Calculated properties

amorphous SiO2 surface with an OH density of 4.1 nm⁻², reaction [C5H9O2]* + Ru(tmm)(CO)3 → [C5H9O2]Ru(tmm)(CO)2* + CO (Ru(tmm)(CO)3 = tricarbonyl(trimethylenemethane)ruthenium) at a full inhibitor layer of pivalic acid (bound by tBuCOOH + OH* → C5H9O2* + H2O; 2.8 per nm²), surface cell area 1.45 nm², p = 10 Pa / transition-state theory on optB88-vdW//r²SCAN+rVV10 (remark: not checked against measurements; an unconfirmed saddle; one patch of a glass that a learned potential made; the slab has a lower form; with estimated vibrations) / log10(r_net / s⁻¹) per site at 150 °C, competing reactions neglected -15.8 / log10(r_net / s⁻¹) per site at 250 °C, competing reactions neglected -13.1 / log10(r_net / s⁻¹) per site at 350 °C, competing reactions neglected -11.3
amorphous Si3N4 surface with 4.3 NH2 nm⁻² and 4.3 NH nm⁻², reaction N-H* + Hf(NMe2)4 → N-Hf(NMe2)3* + HNMe2 (Hf(NMe2)4 = tetrakis(dimethylamido)hafnium) at a full inhibitor layer of methanesulfonic acid (bound by MeSO3H + NH2* → CH3SO3* + NH3; 3.4 per nm²), surface cell area 1.16 nm², p = 10 Pa / transition-state theory on rev-vdW-DF2//r²SCAN+rVV10 (remark: not checked against measurements; its edge-sharing tetrahedra may be unusually reactive; one patch of a glass that a learned potential made; the slab has a lower form; with estimated vibrations) / log10(r_net / s⁻¹) per site at 150 °C, competing reactions neglected -28.5 / log10(r_net / s⁻¹) per site at 250 °C, competing reactions neglected -24.2 / log10(r_net / s⁻¹) per site at 350 °C, competing reactions neglected -21.3